DFT results

According to r2SCAN, Br on O's site in monoclinic HfO2 [P21/c] (on the 4e site with 3 Hf + 1 O neighbours at a mean 2.19 Å) has a unpaired electrons (charge +3) of 0.0.

According to r2SCAN+rVV10, the etch step (*N)2SiF2 + HCl(g) → (*N)SiClF2 + *NH (HCl breaking the Si-N back bond; once the site has reacted with 1 HF; the site also has a dative bond to *NH2) on F/NH-terminated β-Si3N4(0001) (6.0 F/nm², 6.0 NH/nm²) (1.50 nm² cell) (remark: not checked against measurements) has an adsorption energy before reaction (negative if bound) of -0.36 eV.

According to r2SCAN + defect scattering theory, Hf on Si's site near Si on Co's site in CoSi2 [Fm-3m] (remark: not checked against measurements) has a residual resistivity in the dilute limit of 16.7 μΩ cm per at.%.

At the HSE06 level, substitutional Hf on the Al site complexed with an Al-site vacancy in aluminum nitride (charge 0, spin 1, about Cs symmetry, nucleus: Al with 4 N at 1.87 to 1.89 Å, 1.87 Å from the atom with the most spin, mean of 2 alike, the higher in isotropic coupling's size of 2 such) shows a quadrupole coupling eQVzz/h of ²⁷Al of 2.97 MHz, a field-gradient asymmetry η of 0.77, a net spin on the atom (in its Voronoi cell) of 0.000 electrons, a net s spin on the atom (in its PAW sphere) of -0.003 electrons, a net p spin on the atom (in its PAW sphere) of -0.005 electrons and a net d spin on the atom (in its PAW sphere) of 0.005 electrons.

At the rev-vdW-DF2 level, a N(CH3)2 overlayer on the Al/Cu-terminated θ-CuAl2(101) surface (1.41 nm² cell) (remark: the surface itself rearranges) shows a work function (5.0 per nm²) of 3.44 eV, a mean Bader charge per adsorbate (5.0 per nm²) of -0.78 e, a work function (5.7 per nm²) of 3.44 eV and a mean Bader charge per adsorbate (5.7 per nm²) of -0.74 e.

According to PBE0-D3(BJ)/SMD//B3LYP-D4, H3O⁺-assisted hydrolysis of Al(OH)F(H2O)–NHAl(OH)2(H2O) (a cluster mimicking AlN) at the Al–N bond in water (3 further explicit waters, etchant at 1 mol/L, hydrolysis) (remark: this method missed its lab check; the metal has fewer neighbors than in many solids, so may react far more easily than its film; the metal may hold too few waters; ωB97M-V's barriers on metals are below measured ones; forms with a further bridge, which can be much lower, were left out) has a Gibbs energy barrier at 25 °C (largest rise from the reactants or any minimum reached first) of 65.9 kJ/mol and a log10 of the Eyring rate per bond in s⁻¹ (25 °C, 1 mol/L of etchant) of 1.2.

According to optB88-vdW//rev-vdW-DF2, CO adsorbed on RuAl(110) exposing both Al and Ru atoms (remark: the same calculation in rev-vdW-DF2 missed its lab check) has an adsorption energy (negative if bound) of -2.20 eV and a formation energy (against CH4(g), H2O(g) and H2(g)) of 0.43 eV.

At the HSE06 on r2SCAN geometries level, an O atom (bonded to 3 Ga at 1.83 to 1.93 Å) in non-crystalline In-Ga oxide of metal composition In:Ga = 1:2 (defect-free, quenched sample 3) (remark: such values missed their lab check; a learned potential made the glass) shows a quadrupole coupling C_Q of ¹⁷O of 6.61 MHz.